Compound	System	Theory	Remark	Result
clean Ir(111) surface	band of the C-H stretch of CH3 bonded to N (the higher in wavenumber of 2 such; 2 modes per cell) at the reacting site after the step SiMe3* → SiMe2* + Me* (earlier: SiMe3(NMe2) dissociates at its bond to NMe2), cell area 1.0 nm²	r2SCAN+rVV10	such values missed their lab check in r2SCAN+rVV10; the product may have lower forms	min. harmonic freq. in the band 3004 cm⁻¹; ω_harm (highest mode of the band) 3011 cm⁻¹
α-cristobalite SiO2(101) with 4.9 single silanols per nm²	band of the Si-O stretch of OH bonded to Hf and Si (mixed with the torsion of OH bonded to Si; 2 modes per cell) at the reacting site before the step Hf-O-H* + Ti(OMe)4 → Hf-O-Ti(OMe)3* + MeOH (earlier: HfCl4 binds at O-H and loses Cl as HCl, then H2O replaces the grafted group's Cl with OH, releasing HCl (three times)), 1.6 nm² cell	r2SCAN+rVV10	such values missed their lab check in r2SCAN+rVV10	min. harmonic freq. in the band 839 cm⁻¹; ω_harm (highest mode of the band) 857 cm⁻¹; harmonic infrared absorption frequency for surface-normal polarisation 856 cm⁻¹; harmonic wavenumber ν̃ probed by an in-plane electric field 842 cm⁻¹
AlN(10-10), with one NH2 on each top Al and one H on each top N	band of the symmetric N-C stretch of CH3 bonded to N (3 modes per cell) at the reacting site after the step N-H* + Hf(NMe2)4 → N-Hf(NMe2)3* + HNMe2, 0.9 nm² cell	r2SCAN+rVV10	noisy force constants; the product may have lower forms	min. harmonic freq. in the band 960 cm⁻¹; ω_harm (highest mode of the band) 990 cm⁻¹
Si(100)-(2×1), with one NH2 and one H on each dimer, and every NH2 on the same side of the row	band of the symmetric C-H stretch of CH3 bonded to C (3 modes per cell) at the reacting site after the step N-H* + Hf(NEtMe)4 → N-Hf(NEtMe)3* + HNEtMe, 1.2 nm² cell	r2SCAN+rVV10	the product may have lower forms	min. harmonic freq. in the band 2995 cm⁻¹; ω_harm (highest mode of the band) 3013 cm⁻¹; harmonic infrared absorption frequency for surface-normal polarisation 3012 cm⁻¹; harmonic wavenumber ν̃ probed by an in-plane electric field 3002 cm⁻¹
clean Mo(110) surface	band of the bend of CH bonded to two C and Co (mixed with the C-C stretch of CH bonded to two C and Co; the highest in wavenumber of 6 such; 2 modes per cell) at the reacting site after the step CoCp(CO)2 → Co(C5H5)(CO)* + CO*, cell area 1.1 nm²	r2SCAN+rVV10	such values missed their lab check in r2SCAN+rVV10; the product may have lower forms	min. harmonic freq. in the band 1431 cm⁻¹; ω_harm (highest mode of the band) 1436 cm⁻¹
amorphous InGaZnO4 with 6.9 OH/nm²	band of the antisymmetric C-H stretch of CH3 bonded to C (6 modes per cell) at the reacting site before the step O-SiH2(NHtBu)* + H2O → O-SiH2(OH)* + tBuNH2 (earlier: SiH2(NHtBu)2 binds at O-H and loses NHtBu as tBuNH2), cell area 1.2 nm²	r2SCAN+rVV10	such values missed their lab check in r2SCAN+rVV10; one small patch, and a learned potential made the glass	min. harmonic freq. in the band 3059 cm⁻¹; ω_harm (highest mode of the band) 3104 cm⁻¹; harmonic infrared absorption frequency for surface-normal polarisation 3074 cm⁻¹; harmonic wavenumber ν̃ probed by an in-plane electric field 3094 cm⁻¹
amorphous Si3N4 with 4.3 NH2 and 4.3 NH per nm²	band of the scissor of NH2 bonded to Si (4 modes per cell) at the reacting site after the step N-H* + SiMe3(NMe2) → N-SiMe3* + HNMe2, 1.2 nm² cell	r2SCAN+rVV10	such values missed their lab check in r2SCAN+rVV10; one small patch, and a learned potential made the glass; the product may have lower forms	min. harmonic freq. in the band 1531 cm⁻¹; ω_harm (highest mode of the band) 1587 cm⁻¹; harmonic infrared absorption frequency for surface-normal polarisation 1556 cm⁻¹; harmonic wavenumber ν̃ probed by an in-plane electric field 1550 cm⁻¹
bare Ru(0001)	band of the antisymmetric C-H stretch of CH3 bonded to C (2 modes per cell) at the reacting site before the step Et* → CH2=CH2* + H* (earlier: Et is adsorbed alone), 1.0 nm² cell	r2SCAN+rVV10	such values missed their lab check in r2SCAN+rVV10	min. harmonic freq. in the band 3072 cm⁻¹; ω_harm (highest mode of the band) 3100 cm⁻¹
hydroxylated α-Al2O3(0001) surface with 15.3 bridging OH groups per nm²	band of the umbrella of CH3 bonded to C (2 modes per cell) at the reacting site after the step Ru(dmbd)(CO)3 → Ru(dmbd)(CO)2* + CO (dmbd = 2,3-dimethylbutadiene), cell area 1.4 nm²	r2SCAN+rVV10	such values missed their lab check in r2SCAN+rVV10; the product may have lower forms	min. harmonic freq. in the band 1396 cm⁻¹; ω_harm (highest mode of the band) 1400 cm⁻¹